formula	symmetry	case	theory	remark	result
Na2H3CO4F	P21/m, monoclinic	(010) in-plane biaxial strain of +2%	PBE+D3(BJ)	doubtful	harmonic mean of the directional hole effective masses 6.339 m_e
ordered Mg0.25Cd0.25Zn0.5O	Cm, monoclinic	-	LDA	-	harmonic mean of the directional hole effective masses 0.445 m_e
willemite-II Si3N4	-	+2.4% [001] uniaxial strain	GFN1-xTB (tight binding)	doubtful	harmonic mean of the directional hole effective masses 2.437 m_e
In2 O3	Pbcn, orthorhombic	(100) in-plane biaxial strain of -1.5%	PBE	doubtful	harmonic mean of the directional hole effective masses 1.964 m_e
ordered Ta1.5Nb0.5O5	Amm2, orthorhombic	(001) in-plane biaxial strain of -3.6%	WC	doubtful	harmonic mean of the directional hole effective masses 2.018 m_e
2H-AlN	-	-2.4% biaxial (10-10) strain at constant perpendicular cell length	r2SCAN+D3(BJ)	-	harmonic mean of the directional hole effective masses 0.703 m_e; E(ε) − E(0) 19.55 meV per atom; ⟨σ∥⟩ (tension positive) -13.24 GPa
Cl2 H1 Na1 Zn1	Pmmm, orthorhombic	under 5 GPa	PBE	-	harmonic mean of the directional hole effective masses 1.123 m_e
Sr2ZrPbO6	Amm2	-	PBEsol	-	harmonic mean of the directional hole effective masses 1.082 m_e
MoWTe4	P-6m2	-	LDA	doubtful	harmonic mean of the directional hole effective masses 1.449 m_e
Bi1 Mg1 O5 V1	P21/c, monoclinic	+2.4% biaxial (001) strain at constant perpendicular cell length	PBEsol	doubtful	harmonic mean of the directional hole effective masses 2.148 m_e
K3 O8 Ta1	I-42m, tetragonal	(001) in-plane biaxial strain of +0.75%	r²SCAN	doubtful: two programs disagree under PBEsol	harmonic mean of the directional hole effective masses 3.997 m_e
gamma-MgH2	Pbcn, orthorhombic	(001) in-plane biaxial strain of +2%	vdW-DF-cx	doubtful	harmonic mean of the directional hole effective masses 1.039 m_e